| formula | symmetry | system | functional | remark | calculated direct gap E_g,dir [eV] | experimental value |
|---|---|---|---|---|---|---|
| SnHf₃O₈ | P4̄m2, No. 115 | - | GW (G0W0@PBE) | - | 4.057 | - |
| Hf₂PbBaO₆ | P4/mmm, No. 123 | biaxial ε_∥ = -3%, (001) plane | HSE06@PBE | - | 4.724 | - |
| GeSi2N4 | Pm | +1% biaxial strain in the (100) plane | PBEsol | - | 3.504 | - |
| Cd₃ZnSe₄ | I4̄2m, No. 121 | -2.4% axial strain in the [110] direction | HSE06 | - | 1.489 | - |
| Zn₅Mg₃O₈ | Cm, No. 8 | -1% axial strain in the [100] direction | PBE0@PBE | - | 4.104 | - |
| Sn₂LaNaO₆ | P4/mmm, No. 123 | at a pressure of 9 GPa | PBE | doubtful | 2.700 | - |
| Pb3SnSe4 | P4/mmm | +2.4% uniaxial strain along [110], other dimensions held | PBE | doubtful: the gap is so narrow that the bands may be crossed or inverted | 0.042 | - |
| sulvanite (VCu₃S₄) | - | - | PBE0 | - | 3.187 | - |
| Ga₂InP₃ | I4̄m2, No. 119 | cell parameters taken from InGa₂As₃ | HSE03 | - | 1.134 | - |
| Zn₃CdS₃Se | R3m, No. 160 | biaxial ε_∥ = +2%, (0001) plane | HSE06@PBE | - | 2.333 | - |
| Pb₄GeSe₃Te₂ | Cm, No. 8 | - | HSE06 | - | 0.768 | - |
| stannite-type SnZnCu₂S₄ | - | - | HSEsol | - | 1.087 | - |
| SnZrC₂ | P4̄m2, No. 115 | - | HSE06@PBE | - | 1.675 | - |
| Sr2ZrSnO6 | P4/mmm | - | PBE | - | 2.735 | - |
| Sn₃GeSSe₂Te | - | freestanding sheet, cell parameters taken from Pb₃GeSSe₂Te | PBE | - | 1.040 | - |
| Ge₃Si₃N₈ | R3̄m, No. 166 | biaxial ε_∥ = +1.5%, (0001) plane | HSE06 | - | 3.866 | - |
| Mg2Cd2CaZnSe6 | Cm | - | HSE06@PBE | - | 2.356 | - |
| AlGaIn₂O₆ | R3, No. 146 | - | HSE06@PBE | - | 3.491 | - |
| Sb₂Si₃O₉ | P6₃/m, No. 176 | - | PBE+D3(BJ) | - | 4.349 | - |
| HgZn₃S₂Se₂ | Cm, No. 8 | - | HSE06@PBE | - | 1.622 | - |
| AlSb | F4̄3m, No. 216 | biaxial ε_∥ = -1.5%, (001) plane | GW (G0W0@PBE) | - | 2.465 | unstrained AlSb (zincblende, F-43m): smallest direct gap 2.22 eV |
| Mg₂SiO₄ | P3̄m1, No. 164 | - | optB86b-vdW | - | 4.843 | Mg2SiO4 (forsterite, Pnma): band gap 8.4 eV (single crystal) |
| In2SeS | Pmn21 | at 6 GPa | GLLB-SC | - | 1.576 | - |
| ZrHfO₄ | P4̄m2, No. 115 | applied [001]–[110] shear of +2.25% | PBE0 | - | 6.824 | - |
| CdP | Pbca, No. 61 | cell parameters taken from CdAs | AM05 | - | 0.390 | - |
| Zn₂CdMgO₄ | P3m1, No. 156 | biaxial ε_∥ = +0.75%, (0001) plane | PBE0@PBE | - | 2.089 | - |
| HfSiC₂ | P6₃mc, No. 186 | biaxial ε_∥ = +0.8%, (0001) plane | HSE06 | - | 1.979 | - |
| AlGaIn₂As₄ | Pmm2, No. 25 | applied [100]–[001] shear of +1.2% | SCAN | - | 0.318 | - |
| LuYLa₂O₆ | P3m1, No. 156 | +1% axial strain in the [0001] direction | PBE | - | 4.234 | - |
| ZrHf₃S₈ | Amm2, No. 38 | - | PBEsol | - | 0.677 | - |
| ZnPbCs₂Br₆ | Pmm2, No. 25 | at a pressure of 3 GPa | HSE06@PBE | - | 2.711 | - |
| perovskite ZnKF₃ | Pm3̄m, No. 221 | - | HSE06@PBE | - | 7.885 | - |